First-principles data

| formula | symmetry | system | functional | K$_{0}$ [GPa] |
|---|---|---|---|---|
| Ba$_{4}$O$_{3}$F | Pm$\bar{3}$m | - | LDA | 89 |
| Tl$_{2}$CdPbBr$_{6}$ | R3 | - | SevenNet-l3i5 (machine-learned potential) | 20 |
| SrNiAuAg | R3m | - | MACE-MPA-0 (machine-learned potential) | 48 |
| MgYNi$_{2}$Si$_{2}$ | P$\bar{3}$m1 | - | PBEsol | 121 |
| ZrTiIr | Imma | - | PBEsol | 190 |
| BrINa4O | I4mm | - | SevenNet-l3i5 (machine-learned potential) | 21 |
| CsRb$_{3}$Te$_{2}$ | P$\bar{4}$m2 | - | HSEsol | 13 |
| Na$_{2}$ScPS$_{4}$ | P2/m | - | HSE06 | 57 |
| Ti$_{2}$Zn | P6$_{3}$/mmc | - | PBEsol | 122 |
| Mg$_{3}$Zn$_{2}$Se$_{5}$ | C2/m | - | PBEsol | 71 |
| In$_{5}$AlN$_{4}$As$_{2}$ | P3m1 | - | PET-MAD-S 1.6 (machine-learned potential) | 100 |
| Ge$_{4}$S$_{7}$Te | R3m | - | HSE06 | 55 |
| In$_{2}$Al$_{2}$As$_{3}$Sb | Pmm2 | - | PBEsol | 59 |
| KGaSe$_{2}$ | I4/mcm | - | PET-MAD-S 1.6 (machine-learned potential) | 26 |
| ZnLaCoAl2 | P4/mmm | - | PBEsol | 92 |
| Cd$_{6}$ZnSe$_{7}$ | R3m | - | Stillinger-Weber (force field) | 55 |
| Ca6SnO8 | Fm-3m | - | PBEsol | 106 |
| Ge$_{3}$SnO$_{8}$ | C2/m | - | PET-OMAD-S (machine-learned potential) | 211 |
| Cu5Bi | C2/m | - | PBEsol | 116 |
| alpha-CdSO4 | Pmn21 | at 2 GPa | PET-OMAD-S (machine-learned potential) | 78 |
| Hg3STe2 | P63mc | - | PBEsol | 45 |
| Ti$_{2}$Al$_{3}$ | P4/m | - | PBEsol | 116 |
| B$_{2}$NP | P$\bar{4}$m2 | - | PET-OMAD-S (machine-learned potential) | 223 |
| Mg$_{3}$Sc$_{2}$Rh | P4/mmm | - | PBEsol | 56 |